First-principles data

At the PBEsol+D3 level, AuAgLa₄Li₂O₄Se₄ (space group #121) (remark: doubtful: it includes the strain energy of another functional's geometry) shows an enthalpy of mixing ΔH_mix from the P4̄m2 end members LiLa₂AgO₂Se₂ and LiLa₂AuO₂Se₂ of -0.443 meV/atom.